Compound  Space group  experiment  Functional  Result
K<sub>2</sub>SbF<sub>6</sub>  #136  -  r2SCAN shifted to the HSE06 gap  index of refraction at 589 nm for light polarized perpendicular to the c-axis 1.38; index of refraction along c at a wavelength of 589 nm 1.41
PaInTl<sub>2</sub>Cl<sub>8</sub>  #10  -  r2SCAN+rVV10 shifted to the HSE06 gap  refractive index n for 589 nm light polarised at 23° to the c axis 1.95; real part of the refractive index at 589 nm with the electric field 40° off the a axis 2.05; refractive index n<sub>b</sub> at 589 nm 2.16
SnSc<sub>2</sub>K<sub>2</sub>O<sub>6</sub>  #12  -  r2SCAN shifted to the HSE06 gap  refractive index at 589 nm normal to the ab plane 1.75; a-axis refractive index at 589 nm 1.87; refractive index n<sub>b</sub> at 589 nm 1.87
SrI<sub>2</sub>O<sub>6</sub>  #2  -  r2SCAN shifted to the HSE06 gap  RI at 589 nm (⊥ ac plane) 1.90; real part of the refractive index at 589 nm with the electric field 6° off the a axis 1.98; principal refractive index at 589 nm (axis nearly normal to the ab plane) 2.01
GdSmLi<sub>2</sub>F<sub>8</sub>  #82  -  r2SCAN shifted to the HSE06 gap  index of refraction at 589 nm for light polarized perpendicular to the c-axis 1.47; index of refraction along c at a wavelength of 589 nm 1.48
UCaSr<sub>2</sub>S<sub>6</sub>  #14  -  r2SCAN+rVV10 shifted to the HSE06 gap  real part of the refractive index at 589 nm with the electric field 20° off the a axis 2.59; refractive index n for 589 nm light polarised at 54° to the c axis 2.63; refractive index n<sub>b</sub> at 589 nm 2.63
KCN  #9  KCN (cubic, Fm-3m): refractive index 1.41 (at 589 nm)  r2SCAN shifted to the HSE06 gap  a-axis refractive index at 589 nm 1.42; refractive index at 589 nm normal to the ab plane 1.51; refractive index n<sub>b</sub> at 589 nm 1.51
Rb2YBiSe4  P2/m  -  r2SCAN+rVV10 shifted to the HSE06 gap  principal refractive index at 589 nm (axis nearly normal to the ab plane) 2.62; real part of the refractive index at 589 nm with the electric field 5° off the a axis 2.95; refractive index n<sub>b</sub> at 589 nm 2.96
AgF<sub>3</sub>  #62  -  r2SCAN shifted to the HSE06 gap  a-axis refractive index at 589 nm 5.00; refractive index n<sub>b</sub> at 589 nm 4.91; index of refraction along c at a wavelength of 589 nm 4.84
KNaPtP2  Cmcm  -  r2SCAN shifted to the HSE06 gap  a-axis refractive index at 589 nm 3.27; refractive index n<sub>b</sub> at 589 nm 4.47; index of refraction along c at a wavelength of 589 nm 3.60
C<sub>12</sub>H<sub>19</sub>BiCl<sub>2</sub>N<sub>2</sub>  #2  -  r2SCAN shifted to the HSE06 gap with spin–orbit coupling  real part of the refractive index at 589 nm with the electric field 3° off the a axis 1.77; refractive index for 589 nm light polarised at an angle of 38° to the b-axis 1.83; refractive index n for 589 nm light polarised at 22° to the c axis 1.89
ZnAg<sub>3</sub>K<sub>3</sub>F<sub>8</sub>  #166  -  r2SCAN shifted to the HSE06 gap  index of refraction at 589 nm for light polarized perpendicular to the c-axis 1.54; index of refraction along c at a wavelength of 589 nm 1.53